Compound, Space group, System, Functional, Cell volume per atom [Å³ per atom]
GeSn₂Zn₃O₆, Pmm2, pressure: 6 GPa, PBE+D3(BJ), 13.1